YFeOSe2 (C2/m, #12) / AM05 / density of states N(E) averaged over approximately EF ± 0.4 eV 0.765 states/eV per atom / spin polarization near EF -67.93 % / maximum spin magnetic moment on a single atom 1.566 μ_B
SO3 (P21/c, #14), +2.25% biaxial strain in the (001) plane / SevenNet-l3i5+D3(BJ) (machine-learned potential) / E_strained − E_unstrained 1.552 meV per atom / average in-plane normal stress (+ tensile, − compressive) 0.774 GPa
In3GaAs2P2 (Pmm2) / SOGGA / atomic volume 25 A^3/atom
LaZnGa2Al4 (P4/mmm, #123) / HSE06 hybrid DFT / ΔHf -0.3 eV atom⁻¹
CsK3Au2Bi2 (Pm, #6) / DFT-LDA / ΔHf -0.4 eV atom⁻¹
Ag3Ga3S3Te2Se (P31m, #157) / r2SCAN+D3(BJ) / atomic volume 24 A^3/atom
Bi2Si2O7 (C2/m, #12) / r2SCAN meta-GGA / theoretical bandgap 2.7 eV
GaPOSe2S (P1, #1) / DFT-LDA / ΔHf -0.8 eV atom⁻¹
Y2Ir2In (Immm, #71) / r2SCAN+D3(BJ) / ΔHf -0.9 eV atom⁻¹
alpha-Al4SiC4, +2% uniaxial strain along [1-100] / PET-OMat-S+D3(BJ) (machine-learned potential) / E_strained − E_unstrained 4.223 meV per atom / tension-positive uniaxial stress 6.074 GPa
BaAg3Si (I4mm) / DFT (PBEsol) / lowest Γ-point phonon frequency excluding acoustic modes (imaginary reported as negative) 23.23 cm⁻¹
MgZn3O4 (P-4m2, #115) / BLYP / atomic volume 13 A^3/atom
KNaIn2Br4 (P2/m, #10) / MACE-MPA-0 (machine-learned potential) / atomic volume 36 A^3/atom
La2Zn2AlGa (Cm, #8) / DFT (PBEsol) / ΔHf -0.5 eV atom⁻¹
AgGaSSe (I212121) / r2SCAN meta-GGA / atomic volume 23 A^3/atom
B2 AuMg (Pm-3m, #221), +2.25% biaxial strain in the (001) plane, other dimensions held / DFT (PBEsol) / lowest Γ-point phonon frequency excluding acoustic modes (imaginary reported as negative) 183.0 cm⁻¹